Relaxed structures from a DFT study of interstitial Ge at the 90° Shockley partial in Si (Fd-3m)

They can include metastable forms and reference structures, such as a clean host or a free molecule. Learned potentials proposed many of the starting structures, and made any amorphous part.

The host after the guest has left (Si576), relaxed in r2SCAN:
576
Lattice="18.8433 -18.9121 -0.0004 21.0148 18.9121 -0.0003 0 0 15.3992" pbc="T T T"
Si 16.471 -12.984 0.049
Si 23.09 -12.989 0.046
Si 18.683 -12.2 0.041
Si 25.26 -12.149 0.038
Si 11.946 -9.831 0.041
Si 18.64 -9.84 -0.001
Si 14.18 -9.033 0.005
Si 28.466 2.574 0.003
Si 30.761 5.846 0.033
Si 21.79 9.84 0.007
Si 15.165 12.184 0.03
Si 21.757 12.201 0.042
Si 17.346 12.999 0.033
Si 21.018 -16.153 0.102
Si 16.582 -15.343 0.086
Si 7.472 -6.681 0.066
Si 9.699 -5.801 0.055
Si 9.688 -3.381 0.073
Si 31.793 -2.883 0.074
Si 5.069 -2.755 0.113
Si 35.388 2.772 0.098
Si 8.648 2.902 0.13
Si 30.757 3.448 0.066
Si 4.349 3.57 0.103
Si 26.276 6.52 0.073
Si 32.983 6.697 0.055
Si 26.281 8.951 0.062
Si 28.495 9.823 0.057
Si 23.975 12.981 0.059
Si 17.255 15.349 0.075
Si 23.876 15.344 0.095
Si 19.43 16.16 0.091
Si 31.699 -0.56 0.214
Si 37.981 -0.39 0.172
Si 2.493 0.4 0.19
Si 35.736 0.414 0.201
Si 4.746 -0.397 0.261
Si 9.087 0.622 0.533
Si 30.1 0.754 1.144
Si 11.353 0.635 1.428
Si 28.476 -0.685 1.727
Si 15.721 -0.392 1.692
Si 22.301 -0.42 1.75
Si 24.523 0.354 1.706
Si 19.862 -3.554 1.827
Si 26.358 -3.637 1.821
Si 13.134 -3.477 1.827
Si 28.566 -2.982 1.827
Si 22.088 -2.761 1.816
Si 15.432 -2.74 1.821
Si 17.98 0.397 1.756
Si 18.271 2.745 1.818
Si 24.891 2.671 1.816
Si 11.773 2.917 1.785
Si 20.509 3.544 1.835
Si 13.985 3.608 1.803
Si 14.05 5.948 1.842
Si 21.937 -9.854 1.92
Si 15.302 -9.83 1.933
Si 28.518 -9.783 1.865
Si 17.529 -9.052 1.92
Si 24.129 -9.052 1.91
Si 17.548 -6.692 1.878
Si 24.127 -6.716 1.871
Si 30.725 -6.75 1.863
Si 26.326 -5.96 1.85
Si 13.075 -5.859 1.884
Si 19.776 -5.908 1.868
Si 20.629 5.903 1.874
Si 16.257 6.712 1.867
Si 22.867 6.682 1.891
Si 9.687 6.811 1.861
Si 22.902 9.046 1.927
Si 16.278 9.057 1.904
Si 11.897 9.84 1.864
Si 25.139 9.814 1.949
Si 18.478 9.854 1.918
Si 17.708 -16.144 2.022
Si 19.903 -15.352 2.02
Si 13.114 -12.996 1.983
Si 19.791 -12.997 1.973
Si 15.337 -12.198 1.969
Si 21.985 -12.204 1.965
Si 10.807 -9.048 1.97
Si 10.817 -6.637 1.967
Si 32.906 -5.95 1.956
Si 6.319 -5.9 1.991
Si 32.846 -3.612 2.018
Si 6.245 -3.524 2.025
Si 35 -2.773 2.009
Si 8.462 -2.653 2.033
Si 31.966 2.682 2.01
Si 5.444 2.769 2.038
Si 27.25 3.007 2.032
Si 34.211 3.547 2.008
Si 7.57 3.667 2.042
Si 27.394 5.579 2.031
Si 7.51 6 1.969
Si 29.604 6.553 1.984
Si 29.601 8.979 1.978
Si 18.443 12.208 1.956
Si 25.113 12.192 1.976
Si 20.643 12.997 1.97
Si 20.54 15.354 2.011
Si 22.739 16.143 2.025
Si 1.425 -0.406 2.108
Si 34.678 -0.427 2.141
Si 39.036 0.408 2.099
Si 5.81 0.42 2.21
Si 32.416 0.347 2.327
Si 8.088 -0.313 2.393
Si 12.363 -0.302 3.422
Si 27.567 0.695 3.363
Si 14.653 0.412 3.594
Si 25.363 -2.744 3.729
Si 12.015 -2.646 3.744
Si 19.042 -0.399 3.693
Si 25.515 -0.383 3.669
Si 21.288 0.403 3.702
Si 14.989 2.756 3.72
Si 17.211 3.544 3.748
Si 10.773 3.767 3.735
Si 25.222 -9.821 3.84
Si 20.849 -9.052 3.841
Si 27.418 -9.043 3.795
Si 14.196 -6.659 3.814
Si 20.865 -6.695 3.802
Si 27.41 -6.723 3.778
Si 29.625 -6.031 3.786
Si 16.446 -5.896 3.799
Si 23.074 -5.891 3.791
Si 29.62 -3.722 3.768
Si 16.534 -3.535 3.754
Si 23.152 -3.537 3.752
Si 18.791 -2.751 3.753
Si 21.587 2.75 3.76
Si 23.851 3.525 3.76
Si 17.321 5.901 3.787
Si 23.973 5.886 3.811
Si 10.78 6.073 3.773
Si 26.242 6.616 3.837
Si 19.538 6.697 3.802
Si 12.996 6.758 3.771
Si 12.996 9.081 3.788
Si 19.572 9.055 3.839
Si 15.194 9.852 3.831
Si 16.568 -15.35 3.939
Si 16.464 -12.989 3.9
Si 23.087 -12.991 3.897
Si 18.678 -12.203 3.893
Si 25.258 -12.154 3.889
Si 11.947 -9.833 3.893
Si 18.637 -9.843 3.852
Si 14.18 -9.036 3.855
Si 7.475 -6.673 3.908
Si 9.702 -5.796 3.903
Si 9.691 -3.378 3.921
Si 31.734 -2.814 3.934
Si 35.37 2.763 3.947
Si 30.772 5.818 3.922
Si 32.99 6.69 3.914
Si 26.268 9.012 3.86
Si 21.79 9.841 3.854
Si 28.498 9.836 3.893
Si 15.162 12.188 3.872
Si 21.757 12.201 3.89
Si 17.343 13.002 3.886
Si 23.975 12.981 3.904
Si 23.876 15.345 3.943
Si 17.247 15.352 3.934
Si 19.425 16.16 3.942
Si 21.017 -16.155 3.952
Si 5.07 -2.755 3.961
Si 37.955 -0.394 4.024
Si 2.492 0.399 4.04
Si 8.649 2.902 3.979
Si 30.925 3.457 3.976
Si 4.348 3.568 3.953
Si 4.747 -0.397 4.111
Si 35.694 0.404 4.068
Si 31.234 -0.519 4.252
Si 9.091 0.623 4.381
Si 28.902 -0.334 5.086
Si 11.356 0.636 5.276
Si 15.722 -0.39 5.547
Si 26.41 -3.555 5.649
Si 28.574 -2.712 5.563
Si 17.979 0.398 5.615
Si 24.541 0.415 5.623
Si 11.774 2.918 5.635
Si 28.519 -9.789 5.715
Si 30.729 -6.771 5.708
Si 17.548 -6.69 5.731
Si 24.157 -6.68 5.717
Si 13.08 -5.852 5.734
Si 19.777 -5.901 5.723
Si 26.362 -5.9 5.692
Si 13.137 -3.471 5.678
Si 19.871 -3.544 5.686
Si 15.434 -2.737 5.674
Si 22.1 -2.739 5.681
Si 22.316 -0.387 5.651
Si 18.272 2.746 5.672
Si 24.958 2.748 5.683
Si 20.509 3.547 5.689
Si 13.986 3.608 5.653
Si 14.05 5.948 5.691
Si 20.629 5.905 5.724
Si 16.257 6.714 5.715
Si 22.867 6.687 5.738
Si 9.688 6.807 5.711
Si 11.9 9.824 5.715
Si 13.112 -13.009 5.843
Si 19.795 -12.993 5.823
Si 15.336 -12.204 5.824
Si 21.991 -12.194 5.815
Si 15.299 -9.834 5.785
Si 21.949 -9.839 5.77
Si 17.527 -9.052 5.772
Si 10.818 -9.023 5.818
Si 24.143 -9.026 5.759
Si 10.824 -6.621 5.818
Si 6.32 -5.898 5.837
Si 32.903 -5.946 5.792
Si 32.834 -3.607 5.843
Si 27.24 3.532 5.78
Si 27.341 5.877 5.783
Si 7.511 5.998 5.819
Si 29.61 6.628 5.827
Si 22.902 9.05 5.774
Si 29.615 9.03 5.824
Si 16.278 9.059 5.75
Si 25.14 9.818 5.79
Si 18.479 9.854 5.767
Si 18.442 12.207 5.805
Si 25.113 12.194 5.821
Si 20.643 12.997 5.819
Si 17.709 -16.143 5.871
Si 19.905 -15.349 5.868
Si 6.247 -3.524 5.872
Si 34.982 -2.757 5.859
Si 8.465 -2.653 5.881
Si 39.026 0.407 5.943
Si 32.025 2.672 5.913
Si 5.446 2.768 5.887
Si 34.237 3.534 5.886
Si 7.571 3.666 5.891
Si 20.539 15.353 5.86
Si 22.738 16.142 5.874
Si 1.421 -0.407 5.955
Si 34.596 -0.414 5.999
Si 5.818 0.421 6.055
Si 8.092 -0.312 6.239
Si 32.297 0.314 6.153
Si 12.362 -0.299 7.273
Si 28.019 0.358 7.253
Si 14.651 0.415 7.446
Si 29.607 -3.645 7.512
Si 25.724 -0.38 7.458
Si 27.424 -9.03 7.639
Si 20.878 -6.686 7.65
Si 27.422 -6.706 7.616
Si 29.623 -5.973 7.587
Si 23.091 -5.88 7.64
Si 16.533 -3.536 7.606
Si 23.186 -3.525 7.601
Si 18.79 -2.749 7.608
Si 25.405 -2.725 7.575
Si 12.016 -2.642 7.594
Si 19.037 -0.396 7.558
Si 21.278 0.414 7.578
Si 28.407 2.676 7.628
Si 14.988 2.759 7.572
Si 21.594 2.761 7.614
Si 17.211 3.546 7.599
Si 23.865 3.551 7.623
Si 10.772 3.766 7.585
Si 17.321 5.902 7.636
Si 10.78 6.071 7.624
Si 12.998 6.753 7.622
Si 13 9.074 7.638
Si 23.092 -12.987 7.745
Si 18.684 -12.198 7.743
Si 25.262 -12.148 7.736
Si 11.934 -9.845 7.742
Si 18.642 -9.838 7.701
Si 25.229 -9.812 7.686
Si 14.171 -9.045 7.706
Si 20.855 -9.044 7.69
Si 14.192 -6.665 7.664
Si 16.443 -5.899 7.651
Si 23.974 5.91 7.666
Si 19.539 6.697 7.653
Si 26.227 6.683 7.712
Si 19.573 9.055 7.687
Si 26.257 9.059 7.729
Si 21.791 9.84 7.703
Si 15.195 9.854 7.676
Si 28.498 9.855 7.747
Si 15.161 12.191 7.712
Si 21.759 12.2 7.738
Si 17.342 13.005 7.732
Si 21.022 -16.154 7.799
Si 16.587 -15.346 7.796
Si 16.472 -12.986 7.753
Si 7.475 -6.659 7.761
Si 9.703 -5.787 7.754
Si 9.691 -3.372 7.772
Si 31.762 -2.861 7.793
Si 5.072 -2.755 7.808
Si 35.397 2.761 7.814
Si 8.648 2.902 7.828
Si 30.747 3.39 7.777
Si 4.352 3.571 7.801
Si 30.731 5.802 7.762
Si 32.962 6.67 7.76
Si 23.977 12.98 7.752
Si 23.88 15.343 7.789
Si 17.242 15.358 7.777
Si 19.423 16.158 7.789
Si 37.947 -0.397 7.866
Si 2.507 0.4 7.877
Si 35.679 0.398 7.905
Si 4.756 -0.397 7.953
Si 31.325 -0.584 8.18
Si 9.087 0.623 8.232
Si 29.057 -0.591 9.102
Si 11.351 0.636 9.127
Si 15.716 -0.389 9.399
Si 24.672 0.407 9.422
Si 30.723 -6.741 9.527
Si 26.367 -5.909 9.54
Si 26.427 -3.571 9.501
Si 13.136 -3.47 9.528
Si 19.887 -3.537 9.532
Si 28.64 -2.871 9.464
Si 15.432 -2.736 9.524
Si 22.122 -2.731 9.523
Si 22.402 -0.383 9.47
Si 17.971 0.403 9.47
Si 18.273 2.75 9.523
Si 24.979 2.75 9.537
Si 11.771 2.918 9.485
Si 13.982 3.611 9.504
Si 20.513 3.553 9.542
Si 14.05 5.951 9.545
Si 11.896 9.847 9.548
Si 15.299 -9.833 9.634
Si 21.952 -9.838 9.619
Si 28.52 -9.782 9.561
Si 17.53 -9.05 9.621
Si 24.146 -9.028 9.607
Si 17.555 -6.687 9.579
Si 24.163 -6.685 9.567
Si 32.912 -5.966 9.646
Si 13.078 -5.851 9.584
Si 19.787 -5.896 9.57
Si 27.283 3.486 9.576
Si 20.63 5.91 9.578
Si 27.348 5.86 9.624
Si 16.257 6.715 9.564
Si 22.868 6.693 9.597
Si 9.688 6.812 9.559
Si 16.279 9.059 9.597
Si 22.901 9.056 9.63
Si 18.481 9.852 9.615
Si 18.446 12.205 9.65
Si 17.727 -16.141 9.721
Si 19.917 -15.345 9.719
Si 13.106 -13.01 9.687
Si 19.802 -12.989 9.672
Si 15.332 -12.204 9.67
Si 21.996 -12.192 9.664
Si 10.816 -9.023 9.668
Si 10.823 -6.62 9.667
Si 6.318 -5.89 9.69
Si 32.852 -3.636 9.702
Si 6.245 -3.518 9.723
Si 34.989 -2.754 9.71
Si 8.463 -2.649 9.732
Si 31.976 2.671 9.73
Si 5.446 2.768 9.737
Si 34.201 3.531 9.716
Si 7.571 3.667 9.74
Si 7.512 6 9.667
Si 29.606 6.631 9.676
Si 29.613 9.034 9.673
Si 25.133 9.839 9.659
Si 25.109 12.209 9.682
Si 20.647 12.993 9.667
Si 20.545 15.349 9.704
Si 22.745 16.135 9.722
Si 1.445 -0.41 9.788
Si 39.065 0.411 9.761
Si 34.636 -0.405 9.865
Si 5.811 0.42 9.908
Si 32.348 0.329 10.041
Si 8.088 -0.31 10.092
Si 12.355 -0.3 11.122
Si 28.068 0.316 11.144
Si 25.761 -0.396 11.318
Si 14.641 0.416 11.294
Si 29.653 -3.73 11.412
Si 23.194 -3.526 11.448
Si 25.417 -2.735 11.422
Si 12.012 -2.643 11.444
Si 19.063 -0.397 11.39
Si 21.321 0.407 11.397
Si 14.984 2.76 11.42
Si 17.206 3.55 11.446
Si 10.771 3.768 11.435
Si 18.646 -9.835 11.549
Si 25.229 -9.817 11.536
Si 20.858 -9.043 11.538
Si 27.423 -9.036 11.489
Si 14.193 -6.663 11.512
Si 20.882 -6.685 11.498
Si 27.425 -6.715 11.468
Si 29.644 -6.033 11.46
Si 16.445 -5.898 11.498
Si 23.096 -5.881 11.487
Si 16.537 -3.535 11.452
Si 18.797 -2.748 11.451
Si 28.412 2.651 11.497
Si 21.606 2.756 11.46
Si 23.875 3.536 11.471
Si 17.32 5.907 11.488
Si 23.979 5.898 11.518
Si 10.778 6.075 11.473
Si 19.54 6.7 11.507
Si 12.992 6.769 11.469
Si 12.991 9.095 11.484
Si 19.573 9.057 11.54
Si 15.197 9.843 11.527
Si 16.585 -15.338 11.635
Si 16.477 -12.979 11.597
Si 23.092 -12.989 11.595
Si 18.689 -12.194 11.59
Si 25.261 -12.151 11.586
Si 11.934 -9.844 11.59
Si 14.172 -9.043 11.554
Si 7.472 -6.659 11.609
Si 9.701 -5.79 11.604
Si 9.688 -3.374 11.622
Si 31.787 -2.877 11.648
Si 35.392 2.774 11.643
Si 30.747 3.392 11.623
Si 30.731 5.805 11.61
Si 26.238 6.655 11.563
Si 32.963 6.671 11.607
Si 26.262 9.036 11.579
Si 21.792 9.841 11.56
Si 28.494 9.857 11.595
Si 15.17 12.174 11.564
Si 21.758 12.201 11.593
Si 17.348 12.997 11.578
Si 23.979 12.973 11.62
Si 17.256 15.347 11.619
Si 23.879 15.339 11.649
Si 19.434 16.156 11.632
Si 21.024 -16.154 11.651
Si 5.07 -2.757 11.663
Si 38.023 -0.391 11.687
Si 2.494 0.399 11.733
Si 35.803 0.427 11.701
Si 8.647 2.904 11.679
Si 4.353 3.57 11.652
Si 4.747 -0.398 11.808
Si 31.378 -0.595 12.051
Si 9.085 0.624 12.085
Si 29.102 -0.625 12.999
Si 11.35 0.637 12.979
Si 15.717 -0.391 13.238
Si 28.641 -2.891 13.313
Si 22.393 -0.394 13.314
Si 17.974 0.4 13.298
Si 24.663 0.386 13.266
Si 11.771 2.919 13.335
Si 28.52 -9.784 13.414
Si 30.729 -6.751 13.412
Si 17.554 -6.686 13.427
Si 24.161 -6.689 13.416
Si 13.078 -5.852 13.433
Si 19.784 -5.899 13.417
Si 26.367 -5.916 13.391
Si 26.422 -3.579 13.355
Si 13.135 -3.472 13.375
Si 19.884 -3.541 13.378
Si 15.432 -2.737 13.369
Si 22.119 -2.74 13.369
Si 18.269 2.748 13.365
Si 24.979 2.727 13.39
Si 20.507 3.548 13.381
Si 13.982 3.614 13.352
Si 20.634 5.905 13.428
Si 14.046 5.956 13.39
Si 16.255 6.716 13.417
Si 22.876 6.683 13.45
Si 9.687 6.811 13.41
Si 11.898 9.84 13.416
Si 13.121 -12.991 13.533
Si 19.798 -12.991 13.521
Si 15.343 -12.194 13.517
Si 21.993 -12.195 13.513
Si 15.304 -9.826 13.482
Si 21.95 -9.841 13.468
Si 10.815 -9.026 13.517
Si 17.532 -9.047 13.469
Si 24.145 -9.032 13.456
Si 10.823 -6.623 13.516
Si 32.924 -5.981 13.497
Si 6.319 -5.903 13.546
Si 32.876 -3.656 13.549
Si 35.012 -2.765 13.549
Si 27.291 3.439 13.459
Si 27.36 5.821 13.484
Si 7.511 5.999 13.519
Si 29.602 6.64 13.519
Si 22.905 9.045 13.482
Si 29.608 9.034 13.518
Si 16.277 9.06 13.454
Si 25.151 9.786 13.53
Si 18.478 9.853 13.467
Si 18.443 12.205 13.503
Si 25.118 12.174 13.544
Si 20.643 12.997 13.52
Si 17.716 -16.14 13.567
Si 19.91 -15.347 13.566
Si 6.243 -3.527 13.577
Si 8.461 -2.654 13.584
Si 34.8 -0.399 13.628
Si 39.045 0.411 13.636
Si 32.007 2.706 13.567
Si 5.446 2.768 13.588
Si 34.223 3.556 13.562
Si 7.57 3.667 13.592
Si 20.541 15.354 13.558
Si 22.74 16.144 13.575
Si 1.431 -0.404 13.654
Si 32.61 0.403 13.727
Si 5.809 0.419 13.759
Si 8.086 -0.314 13.943
Si 12.36 -0.302 14.971
Si 28.002 0.249 14.97
Si 14.65 0.413 15.141
Si 19.037 -0.4 15.227
Si 25.693 -0.424 15.192
Si 21.28 0.402 15.224
Si 27.424 -9.032 15.341
Si 20.871 -6.694 15.347
Si 27.422 -6.709 15.325
Si 29.635 -5.992 15.331
Si 16.447 -5.896 15.347
Si 23.083 -5.897 15.336
Si 29.634 -3.672 15.286
Si 16.534 -3.535 15.299
Si 23.174 -3.544 15.298
Si 18.79 -2.751 15.296
Si 25.396 -2.765 15.279
Si 12.013 -2.647 15.293
Si 21.582 2.747 15.301
Si 14.987 2.759 15.268
Si 17.21 3.545 15.295
Si 23.844 3.521 15.298
Si 10.772 3.768 15.286
Si 17.32 5.902 15.336
Si 10.779 6.074 15.324
Si 12.994 6.76 15.323
Si 12.995 9.083 15.342
Si 25.228 -9.814 15.388
Si 20.852 -9.051 15.388
Si 14.196 -6.658 15.362
Si 23.982 5.875 15.373
Si 19.538 6.697 15.353
Si 19.571 9.055 15.389
Si 15.195 9.85 15.385
